Computed values

Task: estimate the r2SCAN+rVV10 result for the reaction AsH3(g) → AsH2* + H* (dissociative adsorption) at the two atoms of one dimer (bare Si and bare Si) on clean silicon-terminated germanium (001) surface, 2×1 (2.56 nm² cell).
Answer: d(As–Si) at the TS (bond formed) 2.40 Å, d(H–Si) at the TS (bond formed) 2.14 Å, TS bond length of the As–H bond that is cleaved 1.64 Å and lower bound on the imaginary mode frequency at the first-order saddle point 825 1/cm